| Crystal | Space group | Case | Functional | Result |
|---|---|---|---|---|
| hexagonal Zr6CuBi2 | P-62m, no. 189 | - | r2SCAN | bulk modulus 110 GPa |
| orthorhombic Dy2Pt3Si5 | Ibam, no. 72 | - | r2SCAN | volume per atom 17 Å³/atom |
| triclinic Ba4Sn11RuO16 | P1, no. 1 | - | HSEsol | density 6.17 g/cm³; energy above the convex hull of competing phases 207 meV atom⁻¹ |
| (0001) trigonal Li3Ni4Ga2 surface | P-3m1, no. 164 | spin-restricted | r2SCAN | γ_surf 0.8 J/m2 |